r²SCAN+rVV10 predicts that NbS₂ in No. 187 has an average volume per atom of 19.6 Å³ per atom.

DFT-HSE06 predicts that BiCl₄Nd₃O₄ in No. 25 has an average volume per atom of 18.7 Å³ per atom.

DFT-r2SCAN gives LaPS in No. 62 an average volume per atom of 23.4 Å³ per atom.

r²SCAN+rVV10 gives In₂S₂Te in No. 9 an average volume per atom of 29.1 Å³ per atom.

DFT-r2SCAN predicts that Ba2YAg5Se6 in C2/m has an average volume per atom of 25.9 Å³ per atom.

r²SCAN+rVV10 gives Fe₇Ta₆ μ phase an average volume per atom of 14.1 Å³ per atom.

DFT-r2SCAN predicts that O₆Pr₃Tl in No. 36 has an average volume per atom of 16.2 Å³ per atom.

DFT-r2SCAN gives TiTa2C in Cmmm an average volume per atom of 15.1 Å³ per atom.

DFT-r2SCAN gives CsNb4O6 in P4/mmm an average volume per atom of 13.4 Å³ per atom.

r²SCANh predicts that GaKTe₂ in No. 122 has an average volume per atom of 36.3 Å³ per atom.

r²SCAN+rVV10 gives Nd4ZnTe3 in Pm-3m an average volume per atom of 30.9 Å³ per atom.

DFT-HSE06 predicts that AgCuHgS₄Sn in No. 82 has an average volume per atom of 23.1 Å³ per atom.

DFT-HSE06 gives In2SbP in I-42d an average volume per atom of 30.0 Å³ per atom.

DFT-r2SCAN predicts that O₂PbSr in No. 15 has an average volume per atom of 17.8 Å³ per atom.

r²SCAN+rVV10 predicts that As₁₆Te₃ in No. 166 has an average volume per atom of 23.4 Å³ per atom.

DFT-r2SCAN predicts that Sb2Se2S in R-3m has an average volume per atom of 27.2 Å³ per atom.